Calculated properties

Q: What does r2SCAN+rVV10 give for an F atom (bonded to Cl, and to Hf of the surface) of intact adsorbed ClF3 on surface-fluorinated monoclinic HfO2(001) bearing 7.6 bridging fluorine atoms per square nanometer (coverage 0.95 per nm²) (remark: one of several forms of this termination; the surface is metastable, as it has a lower form; at best metastable, as a reacted form is lower)?
A: The d(F–Cl) is 1.85 Å, the adsorbate–substrate bond distance d(F–Hf) is 2.24 Å and the Δz above the uppermost heavy atom of the adsorbate-free surface is 1.0 Å.